Simulation summary

Crystal & System & Method & Remark & Most stable defect charge state at the valence-band edge of 4H-SiC [e] & Stable charge state for E_F at the 4H-SiC conduction band minimum [e] \\
\hline
interstitial O defect in the near-interface region of a SiO2/4H-SiC(11-20) stack & 1.1 Å into the 4H-SiC from interface 2, bonded to 2 Si at charge 0, bonded to 2 Si at charge -2 & DFT (r2SCAN) & one site in one model; shallow levels aren't counted; its rebonding leaves an atom further out short of a bond; the defect moves or rebonds away from this site; its depth differs with its charge & 0.00 & -2 \\